Calculated properties

crystal, space group, case, theory, remark, "photon energy of vertical emission on hole capture at charge -3, if radiative [eV]", "vertical excitation energy from the VBM to the defect level, initial charge state -2 [eV]"
monoclinic HfO2, P21/c, "Rh on Hf's site, net spin 1 μB at charge -2 and 0 μB at charge -3, in a metastable form at charge -2", HSE, the host also self-traps holes; such energies were too low in their lab check, 3.22, 5.10